Calculated properties

We ran r2SCAN+rVV10 on Ga5AlN5As (P3m1) and found that its atomic volume is 12.8 Å³/atom.
When CdTlF₆ (cadmium thallium fluoride) (R-3, no. 148) is calculated with r2SCAN+SOC, the atomic volume is 16.7 Å³/atom.
We ran r2SCAN on ordered Sc₄ZrMg₀.₅Zn₀.₅ (I4/mmm, no. 139) and found that its electronic DOS in a window of about ±0.4 eV centered on the Fermi energy is 1.273 states/eV per atom.
We ran HSE06 on ordered Hf₀.₅Zr₀.₅TaGe (I4mm, no. 107) (ε_[110] = -1%, uniaxial) and found that its atomic volume is 18.3 Å³/atom.
When Li₃Cl₂At (Imm2, no. 44) is calculated with PBEsol (remark: without LO-TO splitting), the highest-frequency Γ mode without LO–TO splitting is 379 cm-1.
When ScPS (P4/nmm, no. 129) is calculated with PBEsol, the atomic volume is 16.0 Å³/atom.
Experiment gives CuBiS2 (Pnma) a band gap of 1.65 eV (approximate value). We ran r2SCAN+D3(BJ) on CuBiS2 (Pnma) and found that its calculated direct band gap is 0.880 eV.
When Pd2GeSi (Fm-3m) is calculated with SCAN+rVV10, the atomic volume is 14.4 Å³/atom.
When ZrVSe4 (C2/m) is calculated with r2SCAN, the total magnetic moment per atom is 0.19 Bohr magnetons per atom.
We ran PBEsol on Zr₂PdSi₂ (zirconium palladium silicide) (Immm, no. 71) (remark: without LO-TO splitting) and found that its highest-frequency Γ mode without LO–TO splitting is 444 cm-1.
We ran HSE12s+SOC on YCoAl₅ intermetallic (P4/mmm, no. 123) (same cell size and shape as ScCoAl₅) and found that its electronic DOS in a window of about ±0.2 eV centered on the Fermi energy is 0.223 states/eV per atom.
When Y2RhAuAl4 (Amm2) is calculated with PBEsol, the room-temperature resistivity is 32.2 micro-ohm cm.
When GaAlNP (P3m1, no. 156) is calculated with HSE06, the lowest zone-center optical phonon frequency (negative if imaginary) is 72.55 cm-1.
We ran PBEsol+D3(BJ) on zinc-blende BeSe (F-43m) and found that its atomic volume is 16.3 Å³/atom.
We ran HSE06 on ScRuGa intermetallic (Imma, no. 74) and found that its electronic DOS in a window of about ±0.2 eV centered on the Fermi energy is 0.506 states/eV per atom.
When Ti₂GeSi₂ (Immm, no. 71) is calculated with LAK, the ΔHf is -0.36 eV/atom.